First-principles data

HSE06+rVV10 on r2SCAN+rVV10 geometries gives one tungsten atom on an unsupported, defect-free monolayer of 1H-MoTe₂ (remark: not checked against measurements; a trap on the path costs more to leave; assumes that the spin changes freely) an energy barrier for passing through the monolayer from the landing site of 0.31 eV.

RPBE on r2SCAN+rVV10 geometries predicts that one Ti atom on a free-standing 1H-MoS₂ sheet with an O impurity on one S site of the upper surface (remark: not checked against measurements; assumes that the spin changes freely) has an E_b(top→bottom) through the sheet, referenced to the landing site of 2.86 eV and a penetration barrier from below, relative to the landing site of 1.99 eV.

rev-vdW-DF2 gives one bismuth atom on an unsupported, defect-free monolayer of 1H-TaS₂ (remark: not checked against measurements) an energy barrier for passing through the monolayer from the landing site of 5.70 eV.

rev-vdW-DF2 on r2SCAN+rVV10 geometries predicts that single Na atom on a pristine graphene monolayer without a substrate (remark: not checked against measurements) has an energy barrier for passing through the monolayer from the landing site of 12.62 eV.

RPBE on r2SCAN+rVV10 geometries gives single Mo atom on freestanding pristine monolayer 1T-SnS₂ (remark: not checked against measurements; a trap on the path costs more to leave; assumes that the spin changes freely) an energy barrier for passing through the monolayer from the landing site of 1.13 eV.

r2SCAN+rVV10 gives one W atom on free-standing pristine monolayer h-BN, at 4% biaxial tension (remark: not checked against measurements; assumes that the spin changes freely) an energy barrier for passing through the monolayer from the landing site of 3.20 eV.

r2SCAN+rVV10 gives single Ta atom on suspended 1H-MoS₂ monolayer with a 21.8° 5-7 tilt grain boundary having Mo-Mo bonds (remark: not checked against measurements; leaving the opening costs more) an energy barrier for passing through the monolayer from the landing site of 0.97 eV and a penetration barrier through the sheet from the most stable site of 1.13 eV.

rev-vdW-DF2 on r2SCAN+rVV10 geometries predicts that a lone scandium (Sc) atom on free-standing monolayer h-BN with a six-atom vacancy (one ring) singly H-terminated at each of 6 rim atoms (remark: not checked against measurements) has an energy barrier for passing through the monolayer from the landing site of 0.51 eV.

rev-vdW-DF2 on r2SCAN+rVV10 geometries gives one Ru atom on free-standing monolayer 1H-WSe2 with O in place of one Se of the upper face (remark: not checked against measurements; a trap on the path costs more to leave; assumes that the spin changes freely) an E_b(top→bottom) through the sheet, referenced to the landing site of 1.08 eV and a penetration barrier from below, relative to the landing site of 1.28 eV.

r2SCAN+rVV10 predicts that one Mo atom on free-standing monolayer 1H-MoS2 with a 21.8° tilt boundary of pentagons and heptagons, with Mo-Mo bonds (remark: not checked against measurements; leaving the opening costs more) has an energy barrier for passing through the monolayer from the landing site of 0.62 eV.

HSE06+rVV10 on r2SCAN+rVV10 geometries predicts that single Sb atom on freestanding pristine monolayer 1T-TiS₂ (remark: not checked against measurements; assumes that the spin changes freely) has an energy barrier for passing through the monolayer from the landing site of 3.07 eV.

RPBE on r2SCAN+rVV10 geometries gives one rhodium atom on an unsupported 1H-MoTe₂ monolayer with a pair of tellurium vacancies stacked directly above one another in the two faces (remark: not checked against measurements; a trap on the path costs more to leave; leaving the opening costs more) an energy barrier for passing through the monolayer from the landing site of 0.25 eV.

r2SCAN+rVV10 gives one F atom on free-standing monolayer h-BN with a divacancy (remark: r2SCAN+rVV10 missed the one such barrier measured; the atom falls into the opening, which then holds it; leaving the opening costs more) an energy barrier for passing through the sheet from the landing site of 0.00 eV.

RPBE on r2SCAN+rVV10 geometries predicts that free-standing defect-free H-phase MoS₂ monolayer with one Pt adatom, at 2% biaxial tensile strain (remark: not checked against measurements) has an energy barrier for passing through the monolayer from the landing site of 3.65 eV.

r2SCAN+rVV10 predicts that 1H-MoS₂ monolayer, free-standing, with one top-side S point vacancy and one Nb atom (remark: not checked against measurements; from below, a trap on the path costs more to leave) has an E_b(top→bottom) through the sheet, referenced to the landing site of 4.39 eV and a penetration barrier from below, relative to the landing site of 1.83 eV.

rev-vdW-DF2 on r2SCAN+rVV10 geometries predicts that one iron atom on an unsupported, defect-free monolayer of 1H-MoSe₂ (remark: not checked against measurements) has an energy barrier for passing through the monolayer from the landing site of 0.70 eV.

RPBE on r2SCAN+rVV10 geometries predicts that 1H-MoSe₂ monolayer, free-standing, with one top-side Se point vacancy and one Hf atom (remark: not checked against measurements; from below, a trap on the path costs more to leave; the highest hop lies on one face, not in the crossing; assumes that the spin changes freely; leaving the opening costs more; this method shows no barrier at that structure) has a penetration barrier from below, relative to the landing site of -0.05 eV.

rev-vdW-DF2 on r2SCAN+rVV10 geometries predicts that 1H-MoSe₂ monolayer, free-standing, with one top-side Se point vacancy and one Ca atom (remark: not checked against measurements; assumes that the spin changes freely) has an E_b(top→bottom) through the sheet, referenced to the landing site of 5.41 eV and a penetration barrier from below, relative to the landing site of 3.83 eV.

rev-vdW-DF2 on r2SCAN+rVV10 geometries predicts that one Al atom on free-standing monolayer 1H-MoSe2 with one Se vacancy in the upper face (remark: not checked against measurements; assumes that the spin changes freely) has an E_b(top→bottom) through the sheet, referenced to the landing site of 2.88 eV and a penetration barrier from below, relative to the landing site of 2.05 eV.

HSE06+rVV10 on r2SCAN+rVV10 geometries predicts that single Ca atom on freestanding pristine monolayer GaSe (remark: not checked against measurements) has an energy barrier for passing through the monolayer from the landing site of 1.37 eV.

RPBE on r2SCAN+rVV10 geometries gives one Ru atom on free-standing pristine graphene, at 4% biaxial tension (remark: not checked against measurements; assumes that the spin changes freely) an energy barrier for passing through the monolayer from the landing site of 6.85 eV.

HSE06+rVV10 on r2SCAN+rVV10 geometries gives single Au atom on freestanding pristine monolayer 1T-SnS₂ (remark: not checked against measurements) an energy barrier for passing through the monolayer from the landing site of 2.36 eV.

HSE06+rVV10 on r2SCAN+rVV10 geometries predicts that Cu adatom on free-standing graphene with a H-passivated six-atom pore (one ring missing), one H on each of the 6 rim atoms (remark: not checked against measurements; the top is a crossing of two electronic states) has an energy barrier for passing through the monolayer from the landing site of 1.15 eV.

rev-vdW-DF2 on r2SCAN+rVV10 geometries gives Ag adatom on free-standing h-BN monolayer containing a four-atom nanopore (one N and its three nearest neighbours) with O in place of its 6 rim atoms (remark: not checked against measurements) an energy barrier for passing through the monolayer from the landing site of 0.84 eV.

rev-vdW-DF2 on r2SCAN+rVV10 geometries gives one Al adatom on Stone-Wales-defective free-standing graphene (remark: not checked against measurements) an energy barrier for passing through the monolayer from the landing site of 4.34 eV.

RPBE on r2SCAN+rVV10 geometries predicts that Na adatom on free-standing 1L 1H-WS₂ with a WS6 nanopore (one W and all six S bonded to it absent) (remark: not checked against measurements; may not be converged; the empty opening is metastable; assumes that the spin changes freely; leaving the opening costs more) has an energy barrier for passing through the monolayer from the landing site of 0.38 eV and a penetration barrier through the sheet from the most stable site of 0.41 eV.

RPBE on r2SCAN+rVV10 geometries gives single Hf atom on freestanding pristine monolayer 1T-ZrS₂ (remark: not checked against measurements) an energy barrier for passing through the monolayer from the landing site of 1.91 eV.

r2SCAN+rVV10 gives one scandium atom on an unsupported 1H-WS₂ monolayer with a pair of sulfur vacancies stacked directly above one another in the two faces (remark: not checked against measurements) an energy barrier for passing through the monolayer from the landing site of 5.12 eV.

r2SCAN+rVV10 predicts that one Cs atom on unsupported monolayer h-BN with a di-vacancy defect (remark: not checked against measurements) has an energy barrier for passing through the monolayer from the landing site of 5.67 eV.

RPBE on r2SCAN+rVV10 geometries gives single Cu atom on suspended pristine single-layer h-BN, 2% biaxial tension applied (remark: not checked against measurements) an energy barrier for passing through the monolayer from the landing site of 6.32 eV.

r2SCAN+rVV10 gives single Ca atom on freestanding pristine monolayer 1T-TiS₂ (remark: not checked against measurements) an energy barrier for passing through the monolayer from the landing site of 4.52 eV.

HSE06+rVV10 on r2SCAN+rVV10 geometries predicts that Mo/1H-WS₂ free-standing monolayer with a four-S vacancy cluster made of two adjacent empty columns (one Mo atom) (remark: not checked against measurements; leaving the opening costs more) has an energy barrier for passing through the monolayer from the landing site of 2.09 eV and a penetration barrier through the sheet from the most stable site of 2.10 eV.